Computed values

an O vacancy near the interface of amorphous Al2O3 on monolayer MoS2, 2.8 Å into the amorphous Al2O3 from interface 2, at a site bonded to 3 Al | HSE06+D3(BJ) (remark: one site in one model; a nearby site is lower; a lower state of another sort isn't counted; includes a wider rearrangement of the stack; a lower structure may be missing; this method missed its lab check) | effective U for charge state +1 0.05 eV
substitutional C on the Si site near the SiO<sub>2</sub>/4H-SiC(11-20) interface, 2.1 Å from interface 2 in a-SiO<sub>2</sub>, coordinated by 4 O | TASK (remark: one site in one model; includes a wider rearrangement of the stack; its rebonding leaves an atom further out short of a bond; involves a charge that breaks a bond of the interface's own; not converged with the cell's size; its depth differs with its charge; the same calculation in HSE06 missed its lab check) | effective U for charge state -1 1.43 eV